Relaxed structures from a DFT study of IrCp(CO)2 adsorbed on Ir(111) precovered with 3.7 NH per nm²

They can include metastable forms and reference structures, such as a clean host or a free molecule. Learned potentials proposed many of the starting structures, and made any amorphous part.

A slab (C7H11Ir151N6O2), relaxed in rev-vdW-DF2 with the first 100 atoms held:
177
Lattice="13.643 0 0 -6.8215 11.8152 0 0 0 32.5" pbc="T T F"
Ir 1.364 0.788 6
Ir 4.093 0.788 6
Ir 6.821 0.788 6
Ir 9.55 0.788 6
Ir 12.279 0.788 6
Ir 0 3.151 6
Ir 2.729 3.151 6
Ir 5.457 3.151 6
Ir 8.186 3.151 6
Ir 10.914 3.151 6
Ir -1.364 5.514 6
Ir 1.364 5.514 6
Ir 4.093 5.514 6
Ir 6.822 5.514 6
Ir 9.55 5.514 6
Ir -2.729 7.877 6
Ir 0 7.877 6
Ir 2.729 7.877 6
Ir 5.457 7.877 6
Ir 8.186 7.877 6
Ir -4.093 10.24 6
Ir -1.364 10.24 6
Ir 1.364 10.24 6
Ir 4.093 10.24 6
Ir 6.822 10.24 6
Ir 0 0 8.228
Ir 2.729 0 8.228
Ir 5.457 0 8.228
Ir 8.186 0 8.228
Ir 10.914 0 8.228
Ir -1.364 2.363 8.228
Ir 1.364 2.363 8.228
Ir 4.093 2.363 8.228
Ir 6.822 2.363 8.228
Ir 9.55 2.363 8.228
Ir -2.729 4.726 8.228
Ir 0 4.726 8.228
Ir 2.729 4.726 8.228
Ir 5.457 4.726 8.228
Ir 8.186 4.726 8.228
Ir -4.093 7.089 8.228
Ir -1.364 7.089 8.228
Ir 1.364 7.089 8.228
Ir 4.093 7.089 8.228
Ir 6.821 7.089 8.228
Ir -5.457 9.452 8.228
Ir -2.729 9.452 8.228
Ir 0 9.452 8.228
Ir 2.729 9.452 8.228
Ir 5.457 9.452 8.228
Ir 0 1.575 10.456
Ir 2.729 1.575 10.456
Ir 5.457 1.575 10.456
Ir 8.186 1.575 10.456
Ir 10.914 1.575 10.456
Ir -1.364 3.938 10.456
Ir 1.364 3.938 10.456
Ir 4.093 3.938 10.456
Ir 6.822 3.938 10.456
Ir 9.55 3.938 10.456
Ir -2.729 6.301 10.456
Ir 0 6.301 10.456
Ir 2.729 6.301 10.456
Ir 5.457 6.301 10.456
Ir 8.186 6.301 10.456
Ir -4.093 8.665 10.456
Ir -1.364 8.665 10.456
Ir 1.364 8.665 10.456
Ir 4.093 8.665 10.456
Ir 6.821 8.665 10.456
Ir -5.457 11.027 10.456
Ir -2.729 11.027 10.456
Ir 0 11.027 10.456
Ir 2.729 11.027 10.456
Ir 5.457 11.027 10.456
Ir 1.364 0.788 12.684
Ir 4.093 0.788 12.684
Ir 6.821 0.788 12.684
Ir 9.55 0.788 12.684
Ir 12.279 0.788 12.684
Ir 0 3.151 12.684
Ir 2.729 3.151 12.684
Ir 5.457 3.151 12.684
Ir 8.186 3.151 12.684
Ir 10.914 3.151 12.684
Ir -1.364 5.514 12.684
Ir 1.364 5.514 12.684
Ir 4.093 5.514 12.684
Ir 6.822 5.514 12.684
Ir 9.55 5.514 12.684
Ir -2.729 7.877 12.684
Ir 0 7.877 12.684
Ir 2.729 7.877 12.684
Ir 5.457 7.877 12.684
Ir 8.186 7.877 12.684
Ir -4.093 10.24 12.684
Ir -1.364 10.24 12.684
Ir 1.364 10.24 12.684
Ir 4.093 10.24 12.684
Ir 6.822 10.24 12.684
Ir 9.545 2.347 14.865
Ir -1.358 2.383 14.924
Ir 1.367 2.357 14.909
Ir 4.098 2.368 14.852
Ir 6.824 2.377 14.94
Ir -2.711 4.736 14.932
Ir -0.013 4.734 14.888
Ir 2.74 4.73 14.919
Ir 5.47 4.713 14.946
Ir 8.195 4.721 14.871
Ir -4.088 7.092 14.911
Ir -1.37 7.085 14.912
Ir 1.362 7.084 14.93
Ir 4.094 7.09 14.859
Ir 6.82 7.081 14.913
Ir 2.719 9.448 14.923
Ir -2.729 9.457 14.895
Ir 0.005 9.451 14.863
Ir 5.464 9.452 14.919
Ir 8.179 9.453 14.862
Ir -4.115 11.814 14.937
Ir -1.342 11.811 14.941
Ir 1.361 11.812 14.862
Ir 4.091 11.807 14.9
Ir 6.819 11.812 14.864
Ir 10.895 1.591 17.033
Ir 8.169 6.309 17.039
Ir 0.019 1.587 17.117
Ir 5.454 1.585 17.125
Ir 8.198 1.58 17.11
Ir 1.349 3.944 17.05
Ir 9.568 3.881 17.052
Ir 4.089 3.95 17.14
Ir -0.031 6.259 17.142
Ir 5.475 6.306 17.134
Ir 1.357 8.634 17.136
Ir 6.826 8.644 17.121
Ir -4.056 8.651 17.139
Ir -1.398 8.669 17.114
Ir -2.735 11.025 17.056
Ir 2.724 1.588 17.161
Ir -2.732 6.324 17.177
Ir 2.678 6.272 17.152
Ir 4.086 8.71 17.165
Ir 2.788 11.011 17.183
Ir 5.395 11.02 17.174
Ir -1.396 3.884 17.312
Ir -5.41 11.062 17.302
Ir -0.057 11.068 17.287
Ir 6.86 3.968 17.367
N 8.271 0.05 18.408
N 13.545 0.056 18.413
N 4.111 2.376 18.4
N 4.077 7.082 18.365
N 8.203 9.345 18.407
N -0.023 9.358 18.402
Ir 8.707 5.012 19.22
C -0.69 5.949 19.173
C 7.001 3.813 19.329
C -0.646 4.465 19.277
C -2.171 6.281 19.255
H 8.286 0.086 19.433
H 13.522 0.068 19.438
H 4.193 2.401 19.423
C -1.972 3.935 19.449
H 4.087 7.075 19.389
H -0.028 9.329 19.427
H 8.191 9.274 19.431
H 0.263 3.935 19.574
H -2.42 7.245 19.713
H 11.496 2.928 19.832
C -2.888 5.072 19.838
H 0.001 6.516 19.817
O 6.489 3.288 20.265
C 8.206 6.272 20.488
H -2.939 5.118 20.945
O 7.92 7.2 21.136

A slab (C7H11Ir151N6O2), relaxed in rev-vdW-DF2 with the first 100 atoms held:
177
Lattice="13.643 0 0 -6.8215 11.8152 0 0 0 32.5" pbc="T T F"
Ir 1.364 0.788 6
Ir 4.093 0.788 6
Ir 6.821 0.788 6
Ir 9.55 0.788 6
Ir 12.279 0.788 6
Ir 0 3.151 6
Ir 2.729 3.151 6
Ir 5.457 3.151 6
Ir 8.186 3.151 6
Ir 10.914 3.151 6
Ir -1.364 5.514 6
Ir 1.364 5.514 6
Ir 4.093 5.514 6
Ir 6.822 5.514 6
Ir 9.55 5.514 6
Ir -2.729 7.877 6
Ir 0 7.877 6
Ir 2.729 7.877 6
Ir 5.457 7.877 6
Ir 8.186 7.877 6
Ir -4.093 10.24 6
Ir -1.364 10.24 6
Ir 1.364 10.24 6
Ir 4.093 10.24 6
Ir 6.822 10.24 6
Ir 0 0 8.228
Ir 2.729 0 8.228
Ir 5.457 0 8.228
Ir 8.186 0 8.228
Ir 10.914 0 8.228
Ir -1.364 2.363 8.228
Ir 1.364 2.363 8.228
Ir 4.093 2.363 8.228
Ir 6.822 2.363 8.228
Ir 9.55 2.363 8.228
Ir -2.729 4.726 8.228
Ir 0 4.726 8.228
Ir 2.729 4.726 8.228
Ir 5.457 4.726 8.228
Ir 8.186 4.726 8.228
Ir -4.093 7.089 8.228
Ir -1.364 7.089 8.228
Ir 1.364 7.089 8.228
Ir 4.093 7.089 8.228
Ir 6.821 7.089 8.228
Ir -5.457 9.452 8.228
Ir -2.729 9.452 8.228
Ir 0 9.452 8.228
Ir 2.729 9.452 8.228
Ir 5.457 9.452 8.228
Ir 0 1.575 10.456
Ir 2.729 1.575 10.456
Ir 5.457 1.575 10.456
Ir 8.186 1.575 10.456
Ir 10.914 1.575 10.456
Ir -1.364 3.938 10.456
Ir 1.364 3.938 10.456
Ir 4.093 3.938 10.456
Ir 6.822 3.938 10.456
Ir 9.55 3.938 10.456
Ir -2.729 6.301 10.456
Ir 0 6.301 10.456
Ir 2.729 6.301 10.456
Ir 5.457 6.301 10.456
Ir 8.186 6.301 10.456
Ir -4.093 8.665 10.456
Ir -1.364 8.665 10.456
Ir 1.364 8.665 10.456
Ir 4.093 8.665 10.456
Ir 6.821 8.665 10.456
Ir -5.457 11.027 10.456
Ir -2.729 11.027 10.456
Ir 0 11.027 10.456
Ir 2.729 11.027 10.456
Ir 5.457 11.027 10.456
Ir 1.364 0.788 12.684
Ir 4.093 0.788 12.684
Ir 6.821 0.788 12.684
Ir 9.55 0.788 12.684
Ir 12.279 0.788 12.684
Ir 0 3.151 12.684
Ir 2.729 3.151 12.684
Ir 5.457 3.151 12.684
Ir 8.186 3.151 12.684
Ir 10.914 3.151 12.684
Ir -1.364 5.514 12.684
Ir 1.364 5.514 12.684
Ir 4.093 5.514 12.684
Ir 6.822 5.514 12.684
Ir 9.55 5.514 12.684
Ir -2.729 7.877 12.684
Ir 0 7.877 12.684
Ir 2.729 7.877 12.684
Ir 5.457 7.877 12.684
Ir 8.186 7.877 12.684
Ir -4.093 10.24 12.684
Ir -1.364 10.24 12.684
Ir 1.364 10.24 12.684
Ir 4.093 10.24 12.684
Ir 6.822 10.24 12.684
Ir 5.462 0.008 14.884
Ir 9.538 2.341 14.871
Ir -1.371 2.382 14.932
Ir 1.366 2.366 14.889
Ir 4.102 2.368 14.897
Ir 6.819 2.38 14.924
Ir -2.712 4.737 14.92
Ir -0.014 4.738 14.909
Ir 2.728 4.731 14.892
Ir 5.474 4.716 14.913
Ir 8.19 4.719 14.882
Ir -1.369 7.085 14.921
Ir 1.366 7.084 14.925
Ir 4.094 7.093 14.895
Ir 6.826 7.079 14.919
Ir 9.543 7.098 14.924
Ir 0.007 9.442 14.897
Ir 2.725 9.447 14.866
Ir -2.734 9.461 14.91
Ir 5.452 9.454 14.92
Ir 8.183 9.452 14.854
Ir -4.087 11.807 14.921
Ir 1.38 11.786 14.944
Ir 4.09 11.811 14.859
Ir 6.822 11.811 14.911
Ir 0.056 1.577 17.057
Ir 2.696 1.608 17.148
Ir 5.463 1.633 17.143
Ir 8.144 1.56 17.055
Ir 10.883 1.588 17.117
Ir 1.351 3.896 17.059
Ir 9.579 3.886 17.051
Ir 4.095 3.953 17.144
Ir -0.028 6.311 17.146
Ir 8.166 6.299 17.052
Ir 1.362 8.617 17.132
Ir 6.759 8.634 17.14
Ir -4.104 8.65 17.145
Ir -1.38 8.674 17.102
Ir 4.111 8.655 17.144
Ir 5.468 11.043 17.136
Ir -2.733 6.329 17.155
Ir 2.668 6.256 17.172
Ir 5.459 6.317 17.16
Ir -5.5 11.034 17.151
Ir 0.011 11.043 17.16
Ir -1.388 3.884 17.323
Ir -2.757 11.027 17.28
Ir 2.657 11.054 17.296
Ir 6.861 3.919 17.369
N 10.985 0.059 18.411
N 4.074 0.904 18.416
N 4.079 5.523 18.412
N 2.718 9.343 18.413
N 8.145 9.418 18.379
N -1.303 10.191 18.431
Ir 8.694 5 19.222
C -0.711 5.994 19.174
C -2.196 6.306 19.244
C 6.963 3.816 19.334
C -0.645 4.512 19.279
H 11.02 0.074 19.435
H 4.084 0.952 19.439
H 4.115 5.478 19.435
H 2.729 9.302 19.437
H 8.128 9.386 19.404
C -1.963 3.965 19.455
H -1.286 10.177 19.456
H 0.27 3.998 19.585
H -2.461 7.269 19.695
C -2.898 5.091 19.833
H -0.037 6.578 19.819
H 11.521 2.961 19.853
O 6.429 3.342 20.283
C 8.193 6.26 20.491
H -2.947 5.147 20.94
O 7.915 7.183 21.147

A slab (C7H11Ir151N6O2), relaxed in rev-vdW-DF2 with the first 100 atoms held:
177
Lattice="13.643 0 0 -6.8215 11.8152 0 0 0 32.5" pbc="T T F"
Ir 1.364 0.788 6
Ir 4.093 0.788 6
Ir 6.821 0.788 6
Ir 9.55 0.788 6
Ir 12.279 0.788 6
Ir 0 3.151 6
Ir 2.729 3.151 6
Ir 5.457 3.151 6
Ir 8.186 3.151 6
Ir 10.914 3.151 6
Ir -1.364 5.514 6
Ir 1.364 5.514 6
Ir 4.093 5.514 6
Ir 6.822 5.514 6
Ir 9.55 5.514 6
Ir -2.729 7.877 6
Ir 0 7.877 6
Ir 2.729 7.877 6
Ir 5.457 7.877 6
Ir 8.186 7.877 6
Ir -4.093 10.24 6
Ir -1.364 10.24 6
Ir 1.364 10.24 6
Ir 4.093 10.24 6
Ir 6.822 10.24 6
Ir 0 0 8.228
Ir 2.729 0 8.228
Ir 5.457 0 8.228
Ir 8.186 0 8.228
Ir 10.914 0 8.228
Ir -1.364 2.363 8.228
Ir 1.364 2.363 8.228
Ir 4.093 2.363 8.228
Ir 6.822 2.363 8.228
Ir 9.55 2.363 8.228
Ir -2.729 4.726 8.228
Ir 0 4.726 8.228
Ir 2.729 4.726 8.228
Ir 5.457 4.726 8.228
Ir 8.186 4.726 8.228
Ir -4.093 7.089 8.228
Ir -1.364 7.089 8.228
Ir 1.364 7.089 8.228
Ir 4.093 7.089 8.228
Ir 6.821 7.089 8.228
Ir -5.457 9.452 8.228
Ir -2.729 9.452 8.228
Ir 0 9.452 8.228
Ir 2.729 9.452 8.228
Ir 5.457 9.452 8.228
Ir 0 1.575 10.456
Ir 2.729 1.575 10.456
Ir 5.457 1.575 10.456
Ir 8.186 1.575 10.456
Ir 10.914 1.575 10.456
Ir -1.364 3.938 10.456
Ir 1.364 3.938 10.456
Ir 4.093 3.938 10.456
Ir 6.822 3.938 10.456
Ir 9.55 3.938 10.456
Ir -2.729 6.301 10.456
Ir 0 6.301 10.456
Ir 2.729 6.301 10.456
Ir 5.457 6.301 10.456
Ir 8.186 6.301 10.456
Ir -4.093 8.665 10.456
Ir -1.364 8.665 10.456
Ir 1.364 8.665 10.456
Ir 4.093 8.665 10.456
Ir 6.821 8.665 10.456
Ir -5.457 11.027 10.456
Ir -2.729 11.027 10.456
Ir 0 11.027 10.456
Ir 2.729 11.027 10.456
Ir 5.457 11.027 10.456
Ir 1.364 0.788 12.684
Ir 4.093 0.788 12.684
Ir 6.821 0.788 12.684
Ir 9.55 0.788 12.684
Ir 12.279 0.788 12.684
Ir 0 3.151 12.684
Ir 2.729 3.151 12.684
Ir 5.457 3.151 12.684
Ir 8.186 3.151 12.684
Ir 10.914 3.151 12.684
Ir -1.364 5.514 12.684
Ir 1.364 5.514 12.684
Ir 4.093 5.514 12.684
Ir 6.822 5.514 12.684
Ir 9.55 5.514 12.684
Ir -2.729 7.877 12.684
Ir 0 7.877 12.684
Ir 2.729 7.877 12.684
Ir 5.457 7.877 12.684
Ir 8.186 7.877 12.684
Ir -4.093 10.24 12.684
Ir -1.364 10.24 12.684
Ir 1.364 10.24 12.684
Ir 4.093 10.24 12.684
Ir 6.822 10.24 12.684
Ir 2.724 0.004 14.914
Ir 9.544 2.342 14.869
Ir -1.36 2.384 14.909
Ir 1.372 2.364 14.895
Ir 4.102 2.368 14.857
Ir 6.824 2.374 14.944
Ir -2.716 4.737 14.93
Ir -0.014 4.735 14.889
Ir 2.743 4.733 14.916
Ir 5.474 4.718 14.947
Ir 8.197 4.726 14.89
Ir -4.093 7.095 14.915
Ir -1.371 7.082 14.916
Ir 1.362 7.086 14.932
Ir 4.097 7.091 14.856
Ir 6.82 7.088 14.912
Ir -2.72 9.45 14.891
Ir 5.453 9.445 14.894
Ir 8.182 9.446 14.881
Ir 0.003 9.452 14.857
Ir 2.715 9.45 14.926
Ir -6.814 11.806 14.91
Ir 1.361 11.814 14.864
Ir 4.097 11.806 14.907
Ir -1.348 11.804 14.963
Ir 10.941 1.573 17.041
Ir 0.025 1.607 17.066
Ir 5.452 1.587 17.122
Ir 8.207 1.583 17.109
Ir 1.353 3.944 17.05
Ir 9.588 3.869 17.059
Ir 4.091 3.953 17.137
Ir -0.034 6.259 17.141
Ir 2.684 6.272 17.149
Ir 5.477 6.313 17.136
Ir 8.163 6.388 17.059
Ir 1.362 8.643 17.138
Ir -1.356 8.664 17.097
Ir -2.753 11.031 17.114
Ir 2.688 1.611 17.172
Ir -2.737 6.327 17.169
Ir -4.068 8.636 17.16
Ir 6.814 8.649 17.158
Ir 4.054 8.679 17.15
Ir 2.804 11.011 17.167
Ir 5.424 11.047 17.152
Ir -1.392 3.884 17.325
Ir 6.871 3.972 17.346
Ir -5.468 11.095 17.291
Ir -0.066 11.071 17.297
N 8.283 0.046 18.398
N 4.101 2.377 18.393
N 4.076 7.071 18.376
N -0.013 9.362 18.415
N -4.027 10.203 18.431
N 6.733 10.213 18.419
Ir 8.709 5.033 19.204
C -0.692 5.963 19.172
C 7.018 3.824 19.313
C -0.65 4.479 19.285
C -2.174 6.297 19.25
H 8.311 0.086 19.422
H 4.182 2.408 19.416
H 4.084 7.059 19.401
H -0.011 9.325 19.44
H 6.715 10.188 19.444
C -1.977 3.952 19.46
H -4.016 10.196 19.456
H 0.258 3.952 19.591
H -2.422 7.264 19.704
H 11.49 2.947 19.849
C -2.892 5.092 19.84
H -0.003 6.534 19.815
O 6.503 3.298 20.248
C 8.189 6.233 20.526
H -2.945 5.146 20.946
O 7.878 7.088 21.253

A slab (C7H11Ir151N6O2), relaxed in rev-vdW-DF2 with the first 100 atoms held:
177
Lattice="13.643 0 0 -6.8215 11.8152 0 0 0 32.5" pbc="T T F"
Ir 1.364 0.788 6
Ir 4.093 0.788 6
Ir 6.821 0.788 6
Ir 9.55 0.788 6
Ir 12.279 0.788 6
Ir 0 3.151 6
Ir 2.729 3.151 6
Ir 5.457 3.151 6
Ir 8.186 3.151 6
Ir 10.914 3.151 6
Ir -1.364 5.514 6
Ir 1.364 5.514 6
Ir 4.093 5.514 6
Ir 6.822 5.514 6
Ir 9.55 5.514 6
Ir -2.729 7.877 6
Ir 0 7.877 6
Ir 2.729 7.877 6
Ir 5.457 7.877 6
Ir 8.186 7.877 6
Ir -4.093 10.24 6
Ir -1.364 10.24 6
Ir 1.364 10.24 6
Ir 4.093 10.24 6
Ir 6.822 10.24 6
Ir 0 0 8.228
Ir 2.729 0 8.228
Ir 5.457 0 8.228
Ir 8.186 0 8.228
Ir 10.914 0 8.228
Ir -1.364 2.363 8.228
Ir 1.364 2.363 8.228
Ir 4.093 2.363 8.228
Ir 6.822 2.363 8.228
Ir 9.55 2.363 8.228
Ir -2.729 4.726 8.228
Ir 0 4.726 8.228
Ir 2.729 4.726 8.228
Ir 5.457 4.726 8.228
Ir 8.186 4.726 8.228
Ir -4.093 7.089 8.228
Ir -1.364 7.089 8.228
Ir 1.364 7.089 8.228
Ir 4.093 7.089 8.228
Ir 6.821 7.089 8.228
Ir -5.457 9.452 8.228
Ir -2.729 9.452 8.228
Ir 0 9.452 8.228
Ir 2.729 9.452 8.228
Ir 5.457 9.452 8.228
Ir 0 1.575 10.456
Ir 2.729 1.575 10.456
Ir 5.457 1.575 10.456
Ir 8.186 1.575 10.456
Ir 10.914 1.575 10.456
Ir -1.364 3.938 10.456
Ir 1.364 3.938 10.456
Ir 4.093 3.938 10.456
Ir 6.822 3.938 10.456
Ir 9.55 3.938 10.456
Ir -2.729 6.301 10.456
Ir 0 6.301 10.456
Ir 2.729 6.301 10.456
Ir 5.457 6.301 10.456
Ir 8.186 6.301 10.456
Ir -4.093 8.665 10.456
Ir -1.364 8.665 10.456
Ir 1.364 8.665 10.456
Ir 4.093 8.665 10.456
Ir 6.821 8.665 10.456
Ir -5.457 11.027 10.456
Ir -2.729 11.027 10.456
Ir 0 11.027 10.456
Ir 2.729 11.027 10.456
Ir 5.457 11.027 10.456
Ir 1.364 0.788 12.684
Ir 4.093 0.788 12.684
Ir 6.821 0.788 12.684
Ir 9.55 0.788 12.684
Ir 12.279 0.788 12.684
Ir 0 3.151 12.684
Ir 2.729 3.151 12.684
Ir 5.457 3.151 12.684
Ir 8.186 3.151 12.684
Ir 10.914 3.151 12.684
Ir -1.364 5.514 12.684
Ir 1.364 5.514 12.684
Ir 4.093 5.514 12.684
Ir 6.822 5.514 12.684
Ir 9.55 5.514 12.684
Ir -2.729 7.877 12.684
Ir 0 7.877 12.684
Ir 2.729 7.877 12.684
Ir 5.457 7.877 12.684
Ir 8.186 7.877 12.684
Ir -4.093 10.24 12.684
Ir -1.364 10.24 12.684
Ir 1.364 10.24 12.684
Ir 4.093 10.24 12.684
Ir 6.822 10.24 12.684
Ir 2.722 0.001 14.891
Ir 5.465 0.005 14.896
Ir -1.366 2.379 14.932
Ir 1.372 2.371 14.9
Ir 4.104 2.378 14.908
Ir 6.826 2.386 14.932
Ir 9.548 2.355 14.871
Ir -2.71 4.736 14.924
Ir -0.008 4.724 14.934
Ir 2.73 4.728 14.861
Ir 8.193 4.717 14.882
Ir -4.091 7.102 14.916
Ir -1.367 7.09 14.912
Ir 1.352 7.085 14.934
Ir 4.084 7.081 14.898
Ir 6.825 7.081 14.908
Ir -0.001 9.449 14.861
Ir 2.719 9.448 14.921
Ir 5.456 9.441 14.905
Ir 8.179 9.449 14.877
Ir -2.728 9.463 14.913
Ir -6.819 11.812 14.899
Ir 1.362 11.808 14.902
Ir 4.09 11.813 14.88
Ir 5.472 4.719 14.957
Ir 8.205 6.284 17.046
Ir 8.164 1.54 17.146
Ir 0.02 1.559 17.064
Ir 5.486 1.563 17.127
Ir 10.914 1.564 17.126
Ir 1.377 3.895 17.114
Ir 9.559 3.92 17.051
Ir 4.102 3.954 17.136
Ir -2.735 6.334 17.147
Ir 2.688 6.309 17.15
Ir 5.463 6.314 17.136
Ir -4.069 8.671 17.126
Ir -1.397 8.673 17.123
Ir -2.723 11.044 17.142
Ir 0.007 11.014 17.136
Ir 5.468 11.066 17.063
Ir 2.692 1.55 17.171
Ir -0.067 6.278 17.165
Ir 1.419 8.633 17.153
Ir 4.067 8.688 17.167
Ir 6.82 8.673 17.235
Ir -5.501 11.04 17.161
Ir 2.779 11.002 17.16
Ir -1.399 3.874 17.308
Ir 6.818 3.932 17.326
N 4.101 0.805 18.406
N 9.557 0.78 18.406
N 2.722 4.726 18.39
N 5.402 7.859 18.439
N 0.013 9.415 18.366
N -5.38 9.474 18.425
Ir 8.609 4.96 19.231
C -0.772 5.958 19.183
C -2.26 6.285 19.237
C 6.919 3.732 19.295
C -0.728 4.475 19.301
H 4.122 0.828 19.43
H 9.551 0.787 19.43
H 2.739 4.726 19.415
H 0.018 9.422 19.391
C -2.05 3.945 19.453
H 5.415 7.852 19.465
H -5.36 9.466 19.451
H 0.168 3.94 19.619
H -2.518 7.251 19.687
H 11.425 2.936 19.834
C 10.662 5.075 19.823
H -0.099 6.538 19.836
O 6.415 3.186 20.219
C 8.027 6.198 20.484
H 10.62 5.132 20.931
O 7.652 7.11 21.11

A slab (C7H11Ir151N6O2), relaxed in rev-vdW-DF2 with the first 100 atoms held:
177
Lattice="13.643 0 0 -6.8215 11.8152 0 0 0 32.5" pbc="T T F"
Ir 1.364 0.788 6
Ir 4.093 0.788 6
Ir 6.821 0.788 6
Ir 9.55 0.788 6
Ir 12.279 0.788 6
Ir 0 3.151 6
Ir 2.729 3.151 6
Ir 5.457 3.151 6
Ir 8.186 3.151 6
Ir 10.914 3.151 6
Ir -1.364 5.514 6
Ir 1.364 5.514 6
Ir 4.093 5.514 6
Ir 6.822 5.514 6
Ir 9.55 5.514 6
Ir -2.729 7.877 6
Ir 0 7.877 6
Ir 2.729 7.877 6
Ir 5.457 7.877 6
Ir 8.186 7.877 6
Ir -4.093 10.24 6
Ir -1.364 10.24 6
Ir 1.364 10.24 6
Ir 4.093 10.24 6
Ir 6.822 10.24 6
Ir 0 0 8.228
Ir 2.729 0 8.228
Ir 5.457 0 8.228
Ir 8.186 0 8.228
Ir 10.914 0 8.228
Ir -1.364 2.363 8.228
Ir 1.364 2.363 8.228
Ir 4.093 2.363 8.228
Ir 6.822 2.363 8.228
Ir 9.55 2.363 8.228
Ir -2.729 4.726 8.228
Ir 0 4.726 8.228
Ir 2.729 4.726 8.228
Ir 5.457 4.726 8.228
Ir 8.186 4.726 8.228
Ir -4.093 7.089 8.228
Ir -1.364 7.089 8.228
Ir 1.364 7.089 8.228
Ir 4.093 7.089 8.228
Ir 6.821 7.089 8.228
Ir -5.457 9.452 8.228
Ir -2.729 9.452 8.228
Ir 0 9.452 8.228
Ir 2.729 9.452 8.228
Ir 5.457 9.452 8.228
Ir 0 1.575 10.456
Ir 2.729 1.575 10.456
Ir 5.457 1.575 10.456
Ir 8.186 1.575 10.456
Ir 10.914 1.575 10.456
Ir -1.364 3.938 10.456
Ir 1.364 3.938 10.456
Ir 4.093 3.938 10.456
Ir 6.822 3.938 10.456
Ir 9.55 3.938 10.456
Ir -2.729 6.301 10.456
Ir 0 6.301 10.456
Ir 2.729 6.301 10.456
Ir 5.457 6.301 10.456
Ir 8.186 6.301 10.456
Ir -4.093 8.665 10.456
Ir -1.364 8.665 10.456
Ir 1.364 8.665 10.456
Ir 4.093 8.665 10.456
Ir 6.821 8.665 10.456
Ir -5.457 11.027 10.456
Ir -2.729 11.027 10.456
Ir 0 11.027 10.456
Ir 2.729 11.027 10.456
Ir 5.457 11.027 10.456
Ir 1.364 0.788 12.684
Ir 4.093 0.788 12.684
Ir 6.821 0.788 12.684
Ir 9.55 0.788 12.684
Ir 12.279 0.788 12.684
Ir 0 3.151 12.684
Ir 2.729 3.151 12.684
Ir 5.457 3.151 12.684
Ir 8.186 3.151 12.684
Ir 10.914 3.151 12.684
Ir -1.364 5.514 12.684
Ir 1.364 5.514 12.684
Ir 4.093 5.514 12.684
Ir 6.822 5.514 12.684
Ir 9.55 5.514 12.684
Ir -2.729 7.877 12.684
Ir 0 7.877 12.684
Ir 2.729 7.877 12.684
Ir 5.457 7.877 12.684
Ir 8.186 7.877 12.684
Ir -4.093 10.24 12.684
Ir -1.364 10.24 12.684
Ir 1.364 10.24 12.684
Ir 4.093 10.24 12.684
Ir 6.822 10.24 12.684
Ir 2.715 -0.001 14.916
Ir 5.462 0.003 14.906
Ir -1.357 2.363 14.911
Ir 1.367 2.364 14.86
Ir 4.089 2.363 14.906
Ir 6.818 2.363 14.89
Ir 9.554 2.37 14.906
Ir -2.729 4.726 14.868
Ir 0 4.72 14.906
Ir 2.735 4.716 14.914
Ir 5.456 4.726 14.893
Ir 8.186 4.718 14.899
Ir -4.092 7.089 14.91
Ir -1.363 7.088 14.906
Ir 1.361 7.092 14.894
Ir 4.091 7.093 14.897
Ir 6.827 7.097 14.898
Ir -5.459 9.453 14.864
Ir -2.728 9.456 14.911
Ir -0.003 9.454 14.871
Ir 2.725 9.452 14.9
Ir 5.46 9.452 14.906
Ir 1.366 11.802 14.913
Ir 4.094 11.813 14.881
Ir 6.824 11.806 14.927
Ir 8.23 1.547 17.08
Ir -0.054 1.553 17.147
Ir 10.914 1.593 17.071
Ir -1.359 3.936 17.142
Ir 1.364 3.986 17.149
Ir 0.04 6.283 17.069
Ir 2.73 6.309 17.073
Ir 8.138 6.268 17.056
Ir 5.451 6.36 17.076
Ir -5.469 11.013 17.128
Ir -2.723 11.081 17.066
Ir 0.009 11.089 17.143
Ir 2.732 1.542 17.17
Ir 5.45 1.551 17.169
Ir 9.489 3.911 17.16
Ir 4.102 3.979 17.156
Ir 6.859 3.959 17.175
Ir -2.732 6.356 17.175
Ir -4.042 8.636 17.181
Ir -1.418 8.637 17.175
Ir 1.377 8.627 17.16
Ir 4.084 8.635 17.174
Ir 6.821 8.623 17.165
Ir 2.716 11.056 17.166
Ir 5.452 11.059 17.165
N -0.013 9.47 18.342
N 1.339 2.37 18.363
N 5.474 3.16 18.394
N 10.89 4.729 18.357
N -5.442 9.435 18.385
N 4.081 10.245 18.404
H 1.3 2.37 19.387
H 5.494 3.155 19.419
H -2.715 4.716 19.381
H -5.437 9.44 19.41
H 0 9.464 19.369
H 4.07 10.237 19.428
H 3.157 3.777 19.894
H 4.161 6.253 19.936
C 3.253 4.396 20.784
C 3.782 5.71 20.802
O -1.196 4.684 21.04
C -0.129 5.128 21.175
O 0.394 8.591 21.221
C 0.84 7.517 21.286
Ir 1.561 5.827 21.443
C 2.827 4.07 22.125
C 3.679 6.203 22.153
H 2.387 3.127 22.438
H 4.005 7.182 22.493
C 3.138 5.17 22.983
H 2.967 5.223 24.053
